Calculated properties

When one V atom on free-standing monolayer 1H-MoS2 with Re in place of one Mo (where it lands, in a periodic sheet of 81 atoms) is calculated with r²SCAN+rVV10, the highest filled level relative to the vacuum (on the atom's side) is -4.37 eV and the lowest empty level relative to the vacuum (on the atom's side) is -3.98 eV.

When a recoil event initiated on the gallium sublattice of cubic gallium antimonide GaSb in F-43m (primary knock-on atom with 4 bonds to antimony, 0 K simulation cell of 144 atoms, launched roughly 3° off [111] and 3° from head-on toward a bonded neighbor, launch line passing 0.1 Å from the antimony atom 2.6 Å ahead) is calculated with r²SCAN molecular dynamics (remark: the pseudopotentials are a few % off in the closest collision), the farthest excursion of the struck atom (after a recoil of 13.1 eV) is 2.38 Å and the farthest excursion of the struck atom (after a recoil of 14.3 eV) is 5.52 Å.

When a Zn atom (bonded to 5 O; 3.93 Å from the defect) at interstitial H (charge -1; as H on metal; nearest metals In at 1.9 Å, In at 2.1 Å, Ga at 2.8 Å, In at 3.0 Å and Ga at 3.0 Å) in amorphous In-Ga-Zn oxide (In:Ga:Zn = 1:4:1) is calculated with r2SCAN (remark: such values missed their lab check; a learned potential made the glass; usually not the lowest form at this charge), the quadrupole coupling C_Q of ⁶⁷Zn is -16.0 MHz and the field-gradient asymmetry η is 0.30.

We ran HSE06 ΔSCF on an O atom (bonded to 2 Si at 1.71 to 1.76 Å and 1 Zr at 2.16 Å; 1.5 Å from the defect's centre; 0.7 Å into the amorphous SiO2 from the interface) at an O vacancy (charge +2; 0.3 Å into the amorphous Hf0.5Zr0.5O2 from the interface) in a stack of amorphous Hf0.5Zr0.5O2 on amorphous SiO2 (remark: atoms' shifts narrowly missed their lab check; one small model of the interface; includes a wider rearrangement of the stack; atoms move off their sites) and found that its core-level O 1s binding-energy shift (relative to the same atom without the defect) is 3.45 eV.